Calculated properties

compound  symmetry  method  formation enthalpy [eV atom⁻¹]
rhombohedral Cu9Y2Ca  No. 166  r2SCAN meta-GGA  -0.15
MgRu2Ge2  P4/mbm  r2SCAN meta-GGA  -0.25
monoclinic Mo7Tl2O22  No. 15  r2SCAN meta-GGA  -1.99
monoclinic C4H7N3O3  No. 14  r2SCAN+rVV10  -0.24